a C dangling bond (backed by three Si, a C adatom over a second-layer C) with B in place of the C near the interface of SiO2 on the polar faces of 4H-SiC, 0.4 Å into the amorphous SiO2 from interface 1, the Si face, (0001), of 4H-SiC against SiO2; HSE06 hybrid DFT (remark: one site in one model; one charge is only metastable; this method missed its lab check); transition level above valence band of 4H-SiC (0/-1): 3.92 eV